compound & space group & system & theory & single-atom helium binding energy in the host [eV] & volume occupied by a single inserted He atom [Å³] & M_tot(host cell + one He atom) − M_tot(host cell) [μ_B] \\
\hline
SnPb3Al2Zr8MgN4 & Pmn2_1, orthorhombic & He_i center & r2SCAN meta-GGA & -0.39 & 19.2 & 0.00 \\